First-principles data

According to r²SCAN+rVV10, C9H13N5O3 (space group P-1) has an average electron effective mass of 8.80 mₑ. According to r²SCAN+rVV10, Sr3As14 (space group P21/c) has an average electron effective mass of 0.69 mₑ. According to DFT (r2SCAN), K2SmYO4 (space group P2/m) has an average electron effective mass of 0.73 mₑ. According to DFT (r2SCAN), RbV2AsO8 (space group P-3) has an average electron effective mass of 3.40 mₑ. At the r²SCAN+rVV10 level, CdInBr3 (space group Pnma) shows an average electron effective mass of 0.77 mₑ. At the r²SCAN+rVV10 level, C7H5ClN2O3 (space group P21/c) shows an average electron effective mass of 22.00 mₑ. According to r²SCAN+rVV10, CsRb2TcCl8 (space group P2/m) has an average electron effective mass of 0.41 mₑ. According to r²SCAN+rVV10, K3LiPu2S6 (space group C2/m) has an average electron effective mass of 15.00 mₑ. At the DFT (r2SCAN) level, CaLa2NbO6 (space group R-3) shows an average electron effective mass of 4.70 mₑ. According to DFT (r2SCAN), LiGa2NbO6 (space group C2/c) has an average electron effective mass of 1.80 mₑ. According to r²SCAN+U+rVV10, hexagonal rubidium manganese trichloride (space group P63/mmc) has an average electron effective mass of 9.90 mₑ. According to r²SCAN+rVV10, C17H16ClNO2 (space group P-1) has an average electron effective mass of 3.80 mₑ.